Simulation summary

Formula & Space group & Case & Theory & Remark & Result \\
\hline
BaSrMgP2 & Cmc21 & holes & HSE06+SOC & - & Seebeck coefficient S at T = 600 K and doping concentration 1e+18 cm⁻³ 621 uV/K; Seebeck coefficient S at T = 600 K and doping concentration 1e+19 cm⁻³ 425 uV/K; Seebeck coefficient S at T = 600 K and doping concentration 1e+20 cm⁻³ 242 uV/K; Seebeck coefficient S at T = 600 K and doping concentration 1e+21 cm⁻³ 94 uV/K \\
SrCuSbTe$_{3}$ & P2$_{1}$/m & p-type conduction & r2SCAN+SOC & The undoped crystal's own electrons and holes change the coefficient by 10 μV/K or more up to 10¹⁹ per cm³ at 600 K and up to 10²⁰ at 900 K, and the second set's often at heavier doping and lower temperature too. Those values, of which some even have their sign reversed, hang on the gap, and on giving electrons and holes the same relaxation time. r2SCAN usually makes a gap too narrow. HSE06 gives these bands a gap of 0.89 eV & Seebeck coefficient S at T = 600 K and doping concentration 1e+18 cm⁻³ 14 uV/K; Seebeck coefficient S at T = 600 K and doping concentration 1e+19 cm⁻³ 400 uV/K; Seebeck coefficient S at T = 600 K and doping concentration 1e+20 cm⁻³ 236 uV/K; Seebeck coefficient S at T = 600 K and doping concentration 1e+21 cm⁻³ 19 uV/K \\
PtAsP & P2$_{1}$3 & electrons in the conduction band & r2SCAN+SOC & The undoped crystal's own electrons and holes change the coefficient by 10 μV/K or more up to 10¹⁹ per cm³ at 900 K, and the second set's often at heavier doping and lower temperature too. Those values hang on the gap, and on giving electrons and holes the same relaxation time. r2SCAN usually makes a gap too narrow. HSE06 gives these bands a gap of 1.10 eV & Seebeck coefficient S at T = 600 K and doping concentration 1e+18 cm⁻³ -529 uV/K; Seebeck coefficient S at T = 600 K and doping concentration 1e+19 cm⁻³ -337 uV/K; Seebeck coefficient S at T = 600 K and doping concentration 1e+20 cm⁻³ -178 uV/K; Seebeck coefficient S at T = 600 K and doping concentration 1e+21 cm⁻³ -109 uV/K \\
HfTiO$_{4}$ & I-4m2 & electrons in the conduction band & r2SCAN+SOC & - & Seebeck coefficient S at T = 600 K and doping concentration 1e+18 cm⁻³ -645 uV/K; Seebeck coefficient S at T = 600 K and doping concentration 1e+19 cm⁻³ -446 uV/K; Seebeck coefficient S at T = 600 K and doping concentration 1e+20 cm⁻³ -251 uV/K; Seebeck coefficient S at T = 600 K and doping concentration 1e+21 cm⁻³ -73 uV/K \\
HfZrTiNi$_{3}$PdAs$_{4}$ & Pm & p-type conduction & r2SCAN+SOC & The undoped crystal's own electrons and holes change the coefficient by 10 μV/K or more up to 10²⁰ per cm³ at 300 K, up to 10²¹ at 600 K and up to 10²¹ at 900 K, and the second set's often at heavier doping and lower temperature too. Those values, of which some even have their sign reversed, hang on the overlap, and on giving electrons and holes the same relaxation time. r2SCAN can close a real gap. HSE06 gives these bands no gap & Seebeck coefficient S at T = 600 K and doping concentration 1e+18 cm⁻³ -11 uV/K; Seebeck coefficient S at T = 600 K and doping concentration 1e+19 cm⁻³ -10 uV/K; Seebeck coefficient S at T = 600 K and doping concentration 1e+20 cm⁻³ -2 uV/K; Seebeck coefficient S at T = 600 K and doping concentration 1e+21 cm⁻³ 40 uV/K \\
AgScP$_{2}$S$_{6}$ & P-31c & p-type conduction & HSE06+SOC & - & Seebeck coefficient S at T = 600 K and doping concentration 1e+18 cm⁻³ 801 uV/K; Seebeck coefficient S at T = 600 K and doping concentration 1e+19 cm⁻³ 602 uV/K; Seebeck coefficient S at T = 600 K and doping concentration 1e+20 cm⁻³ 404 uV/K; Seebeck coefficient S at T = 600 K and doping concentration 1e+21 cm⁻³ 207 uV/K \\
La$_{2}$ScRhO$_{6}$ & P2$_{1}$/c & p-type conduction & HSE06+SOC & - & Seebeck coefficient S at T = 600 K and doping concentration 1e+18 cm⁻³ 771 uV/K; Seebeck coefficient S at T = 600 K and doping concentration 1e+19 cm⁻³ 573 uV/K; Seebeck coefficient S at T = 600 K and doping concentration 1e+20 cm⁻³ 376 uV/K; Seebeck coefficient S at T = 600 K and doping concentration 1e+21 cm⁻³ 189 uV/K \\
PbB$_{4}$O$_{7}$ & Pmn2$_{1}$ & p-type conduction & r2SCAN+SOC & - & Seebeck coefficient S at T = 600 K and doping concentration 1e+18 cm⁻³ 682 uV/K; Seebeck coefficient S at T = 600 K and doping concentration 1e+19 cm⁻³ 484 uV/K; Seebeck coefficient S at T = 600 K and doping concentration 1e+20 cm⁻³ 290 uV/K; Seebeck coefficient S at T = 600 K and doping concentration 1e+21 cm⁻³ 130 uV/K \\
SnNb$_{2}$O$_{6}$ & R3 & p-type conduction & r2SCAN+SOC & - & Seebeck coefficient S at T = 600 K and doping concentration 1e+18 cm⁻³ 756 uV/K; Seebeck coefficient S at T = 600 K and doping concentration 1e+19 cm⁻³ 557 uV/K; Seebeck coefficient S at T = 600 K and doping concentration 1e+20 cm⁻³ 358 uV/K; Seebeck coefficient S at T = 600 K and doping concentration 1e+21 cm⁻³ 146 uV/K \\
Cd$_{7}$ZnTe$_{8}$ & F-43m & electrons in the conduction band & HSE06+SOC & - & Seebeck coefficient S at T = 600 K and doping concentration 1e+18 cm⁻³ -297 uV/K; Seebeck coefficient S at T = 600 K and doping concentration 1e+19 cm⁻³ -127 uV/K \\
Rb2KYF6 & P21/c & electrons & HSE06+SOC & - & Seebeck coefficient S at T = 600 K and doping concentration 1e+18 cm⁻³ -503 uV/K; Seebeck coefficient S at T = 600 K and doping concentration 1e+19 cm⁻³ -307 uV/K; Seebeck coefficient S at T = 600 K and doping concentration 1e+20 cm⁻³ -131 uV/K \\
monoclinic Li$_{2}$CO$_{3}$ & - & electrons in the conduction band & HSE06+SOC & - & Seebeck coefficient S at T = 600 K and doping concentration 1e+18 cm⁻³ -689 uV/K; Seebeck coefficient S at T = 600 K and doping concentration 1e+19 cm⁻³ -491 uV/K; Seebeck coefficient S at T = 600 K and doping concentration 1e+20 cm⁻³ -294 uV/K; Seebeck coefficient S at T = 600 K and doping concentration 1e+21 cm⁻³ -113 uV/K \\
Ba$_{3}$CrN$_{3}$ & P6$_{3}$/m & p-type conduction & r2SCAN+SOC & The undoped crystal's own electrons and holes change the coefficient by 10 μV/K or more up to 10²⁰ per cm³ at 300 K, up to 10²¹ at 600 K and up to 10²¹ at 900 K, and the second set's often at heavier doping and lower temperature too. Those values, of which some even have their sign reversed, hang on the overlap, and on giving electrons and holes the same relaxation time. r2SCAN can close a real gap. HSE06 gives these bands no gap & Seebeck coefficient S at T = 600 K and doping concentration 1e+18 cm⁻³ -21 uV/K; Seebeck coefficient S at T = 600 K and doping concentration 1e+19 cm⁻³ -21 uV/K; Seebeck coefficient S at T = 600 K and doping concentration 1e+20 cm⁻³ -21 uV/K; Seebeck coefficient S at T = 600 K and doping concentration 1e+21 cm⁻³ -27 uV/K \\
C$_{16}$H$_{16}$CdN$_{6}$O$_{8}$ & P-1 & electrons in the conduction band & r2SCAN+SOC & The electrons are so heavy that they may hop rather than move in bands, which the calculation assumes & Seebeck coefficient S at T = 600 K and doping concentration 1e+18 cm⁻³ -750 uV/K; Seebeck coefficient S at T = 600 K and doping concentration 1e+19 cm⁻³ -551 uV/K; Seebeck coefficient S at T = 600 K and doping concentration 1e+20 cm⁻³ -352 uV/K; Seebeck coefficient S at T = 600 K and doping concentration 1e+21 cm⁻³ -140 uV/K \\
SrCa$_{2}$O$_{3}$ & P-3m1 & electrons in the conduction band & r2SCAN+SOC & - & Seebeck coefficient S at T = 600 K and doping concentration 1e+18 cm⁻³ -616 uV/K; Seebeck coefficient S at T = 600 K and doping concentration 1e+19 cm⁻³ -418 uV/K; Seebeck coefficient S at T = 600 K and doping concentration 1e+20 cm⁻³ -226 uV/K; Seebeck coefficient S at T = 600 K and doping concentration 1e+21 cm⁻³ -75 uV/K \\
CaZrGe$_{2}$O$_{7}$ & C2 & electrons in the conduction band & r2SCAN+SOC & - & Seebeck coefficient S at T = 600 K and doping concentration 1e+18 cm⁻³ -500 uV/K; Seebeck coefficient S at T = 600 K and doping concentration 1e+19 cm⁻³ -304 uV/K; Seebeck coefficient S at T = 600 K and doping concentration 1e+20 cm⁻³ -130 uV/K; Seebeck coefficient S at T = 600 K and doping concentration 1e+21 cm⁻³ -55 uV/K \\
NdCuOTe & P4/nmm & electrons in the conduction band & DFT-HSE06 & - & Seebeck coefficient S at T = 600 K and doping concentration 1e+18 cm⁻³ -701 uV/K; Seebeck coefficient S at T = 600 K and doping concentration 1e+19 cm⁻³ -503 uV/K; Seebeck coefficient S at T = 600 K and doping concentration 1e+20 cm⁻³ -307 uV/K; Seebeck coefficient S at T = 600 K and doping concentration 1e+21 cm⁻³ -124 uV/K \\
C4H5AgN2 & P2_1/c & holes & r2SCAN+SOC & - & Seebeck coefficient S at T = 600 K and doping concentration 1e+18 cm⁻³ 740 uV/K; Seebeck coefficient S at T = 600 K and doping concentration 1e+19 cm⁻³ 542 uV/K; Seebeck coefficient S at T = 600 K and doping concentration 1e+20 cm⁻³ 344 uV/K; Seebeck coefficient S at T = 600 K and doping concentration 1e+21 cm⁻³ 149 uV/K \\
CdBe$_{4}$Te$_{5}$ & I-4m2 & p-type conduction & HSE06+SOC & - & Seebeck coefficient S at T = 600 K and doping concentration 1e+18 cm⁻³ 536 uV/K; Seebeck coefficient S at T = 600 K and doping concentration 1e+19 cm⁻³ 343 uV/K; Seebeck coefficient S at T = 600 K and doping concentration 1e+20 cm⁻³ 178 uV/K; Seebeck coefficient S at T = 600 K and doping concentration 1e+21 cm⁻³ 62 uV/K \\
Al$_{2}$(CN$_{2}$)$_{3}$ & R-3c & electrons in the conduction band & HSE06+SOC & - & Seebeck coefficient S at T = 600 K and doping concentration 1e+18 cm⁻³ -579 uV/K; Seebeck coefficient S at T = 600 K and doping concentration 1e+19 cm⁻³ -381 uV/K; Seebeck coefficient S at T = 600 K and doping concentration 1e+20 cm⁻³ -194 uV/K; Seebeck coefficient S at T = 600 K and doping concentration 1e+21 cm⁻³ -69 uV/K \\
SrAl2(P2O7)2 & P-1 & electrons & HSE06+SOC & - & Seebeck coefficient S at T = 600 K and doping concentration 1e+18 cm⁻³ -524 uV/K; Seebeck coefficient S at T = 600 K and doping concentration 1e+19 cm⁻³ -328 uV/K; Seebeck coefficient S at T = 600 K and doping concentration 1e+20 cm⁻³ -148 uV/K; Seebeck coefficient S at T = 600 K and doping concentration 1e+21 cm⁻³ -40 uV/K \\
Ba$_{2}$HfSe$_{2}$S$_{2}$ & I4/mmm & electrons in the conduction band & r2SCAN+SOC & The undoped crystal's own electrons and holes change the coefficient by 10 μV/K or more up to 10¹⁸ per cm³ at 900 K, and the second set's often at heavier doping and lower temperature too. Those values hang on the gap, and on giving electrons and holes the same relaxation time. r2SCAN usually makes a gap too narrow. HSE06 gives these bands a gap of 1.27 eV & Seebeck coefficient S at T = 600 K and doping concentration 1e+18 cm⁻³ -507 uV/K; Seebeck coefficient S at T = 600 K and doping concentration 1e+19 cm⁻³ -309 uV/K; Seebeck coefficient S at T = 600 K and doping concentration 1e+20 cm⁻³ -117 uV/K \\
WMoSe$_{3}$S & P-6m2 & electrons in the conduction band & HSE06+SOC & - & Seebeck coefficient S at T = 600 K and doping concentration 1e+18 cm⁻³ -489 uV/K; Seebeck coefficient S at T = 600 K and doping concentration 1e+19 cm⁻³ -292 uV/K; Seebeck coefficient S at T = 600 K and doping concentration 1e+20 cm⁻³ -105 uV/K \\
RbBrF$_{6}$ & R-3m & electrons in the conduction band & r2SCAN+SOC & The electrons are so heavy that they may hop rather than move in bands, which the calculation assumes & Seebeck coefficient S at T = 600 K and doping concentration 1e+18 cm⁻³ -818 uV/K; Seebeck coefficient S at T = 600 K and doping concentration 1e+19 cm⁻³ -619 uV/K; Seebeck coefficient S at T = 600 K and doping concentration 1e+20 cm⁻³ -421 uV/K; Seebeck coefficient S at T = 600 K and doping concentration 1e+21 cm⁻³ -220 uV/K \\